DFT results

The S$_{\mathrm{Si}}$–Ni$_{\mathrm{i}}$ center in diamond cubic silicon (Fd$\bar{3}$m) (most stable geometry for each charge state) was studied in DD-r²SCAN, where its lowest principal elastic dipole moment at charge +2 and E$_{F}$ = E$_{v}$ (positive sign: defect expands the lattice) equals 1.6 eV, its elastic dipole P$_{mid}$ (intermediate eigenvalue, positive for outward expansion of the crystal), charge +2, E$_{F}$ = VBM equals 3.7 eV and its largest elastic dipole eigenvalue at charge +2, Fermi energy at the valence-band maximum (positive if the lattice expands) equals 7.1 eV.

Within rev-vdW-DF2 with HSE06 band edges, Sb on Mg's site in MgZn7Se8 (F-43m) (an ordered alloy, with the pure elements as reservoirs) (remark: not checked against measurements) is found to have a formation energy with the Fermi level at midgap of 3.55 eV and a preferred defect charge q with the electron chemical potential at mid-gap of 1 e.

Within r²SCAN+rVV10, the band of the antisymmetric N-C stretch of CH3 bonded to N (mixed with the rock of CH3 bonded to N; 2 modes per cell) at the reacting site after the step O-SiMe3* + Sn(NMe2)4 → O-Sn(NMe2)3* + SiMe3(NMe2) (earlier: SiMe3(NMe2) binds at O-H and loses NMe2 as HNMe2) on α-cristobalite SiO$_{2}$(101) slab bearing 4.9 single silanols (≡Si-OH) per square nanometer of surface (cell area 1.6 nm²) (remark: such values missed their lab check in r2SCAN+rVV10; the product may have lower forms) is found to have a harmonic vibrational frequency of the band's lowest mode of 1177 cm⁻¹, a maximum harmonic wavenumber among the band's modes of 1186 cm⁻¹, a harmonic IR band position for out-of-plane polarization of 1184 cm⁻¹ and a harmonic wavenumber ν̃ probed by an in-plane electric field of 1178 cm⁻¹.

SiI3N(C(CH3)(NCH(CH3)2))(CH(CH3)2) adsorbed on Ni/Si-terminated NiSi(010) (axes b < a < c) was studied in r²SCAN+rVV10//rev-vdW-DF2 (remark: the same calculation in rev-vdW-DF2 missed its lab check on binding energies; the surface itself rearranges; a lower, chelated state may have been missed), where its G$_{ads}$ (harmonic), 10 Pa, 200 °C equals 0.45 eV, its G$_{ads}$ (harmonic), 10 Pa, 300 °C equals 0.75 eV and its G$_{ads}$ (harmonic), 10 Pa, 400 °C equals 1.05 eV.

Ti on Al's site in Ga7AlAs8 (F-43m) (an ordered alloy) was studied in hybrid DFT (HSE06) (remark: this method missed its lab check on levels), where its emission bandwidth at 300 K for electron capture by a center of charge +1 equals 0.21 eV.

Within harmonic transition-state theory on rev-vdW-DF2, the reaction Ru(CH2CHCHCH2)(PhEt)* → Ru(cyclo[C(CH2CH2)CHCHCHCHCH])(CH2CHCHCH2)* + H* on Ru(10-15) precovered with 1.2 PhEt per nm² (1.69 nm² cell, PhEt: ethylbenzene) (remark: this method missed its lab check on clean surfaces' barriers; an adsorbate's ring lies on the surface, and has nearly left its metal; the barrier may be too high, as the path starts above the reactants' lowest state; may be too fast, as any rise to the separated fragments isn't counted) is found to have a 200 °C forward rate constant, log10(k/s⁻¹) of 2.7, a 300 °C forward rate constant, log10(k/s⁻¹) of 4.2 and a 400 °C forward rate constant, log10(k/s⁻¹) of 5.4.

Within B3LYP-D4/C-PCM, the fourth transition state in the aqueous cleavage of the Ge-Ge bond of Ge(OH)2F-GeH3 (a cluster model of germanium) by HF2⁻ (3 further explicit waters, etchant at 1 mol/L, associative path; at this point: H transfer) is found to have a Ge(central)–Ge(leaving) bond length of 4.322 Å and an imaginary frequency magnitude of 712 cm⁻¹.

Au$_{\mathrm{Ga}}$ in wurtzite gallium(III) nitride (charge -1, spin 1/2, about C3v symmetry, nucleus: N with 3 Ga at 1.92 Å and 1 Au at 2.15 Å, 2.15 Å from the atom with the most spin) was studied in PBEsol on HSE06 geometries, where its isotropic part of the nitrogen-14 hyperfine tensor equals 25.7 MHz, its ¹⁴N dipolar HFCC A$_{dip}$ (A∥ = A$_{iso}$ + 2A_dip) equals 13.9 MHz, its ¹⁴N nuclear quadrupole coupling constant equals 1.88 MHz and its Voronoi spin population of the atom equals 0.286 electrons.

Within rev-vdW-DF2, H$_{2}$* on Si-terminated tetragonal WSi$_{2}$(112) with H* preadsorbed at 9.6 nm⁻² (surface cell area 1.24 nm²) is found to have a net charge of the adsorbed species by Bader analysis of -0.01 e, a change in surface work function after adsorption of -0.01 eV and a largest harmonic frequency of the adsorbed species of 4262 cm⁻¹.

Within hybrid DFT (HSE06), interstitial H in amorphous InGaZnO4 (mean over 9 sites with 1 In + 1 Zn around the site) (remark: a learned potential made the glass; not checked against measurements; in r2SCAN it would probably ionise first at some sites) is found to have an easiest single-hop barrier for hydrogen migration among the metal cations, charge state -1 of 0.89 eV.

S at a vacancy trap site in cubic cobalt (Co) (Fm$\bar{3}$m) (ferromagnetic, S coordinated by 12 Co, including the vacancy formation energy, referenced to H$_{2}$S with H$_{2}$ released) was studied in r²SCAN on rescaled RPBE geometries (remark: not checked against measurements; it has a very soft mode at the vacancy, so its vibrations are rough; this functional tends to overestimate metals' moments), where its heat of solution with the ZPE correction calculated in RPBE equals 1.26 eV.

Vanadium (V, which isn't a vacancy) on Hf's site in monoclinic HfO2 (P21/c) (charge -1, spin 1, about C1 symmetry, nucleus: O with 3 Hf at 2.12 to 2.22 Å and 1 V at 2.15 Å, 2.15 Å from the atom with the most spin) was studied in DD-PBE0 on HSE06 geometries, where its isotropic ¹⁷O hyperfine constant A$_{iso}$ equals 1.71 MHz, its ¹⁷O anisotropic HFCC A$_{aniso}$ (A∥ = A$_{iso}$ + 2A_aniso) equals -1.20 MHz, its ¹⁷O C$_{Q}$ equals -0.94 MHz and its Voronoi spin population of the atom equals 0.011 electrons.